DFT results

YAu2Al (P63/mmc) by GGA-PBE → volume per atom 20 Å³/atom
cubic CaZrF6 (#225) by r2SCAN meta-GGA → volume per atom 19 Å³/atom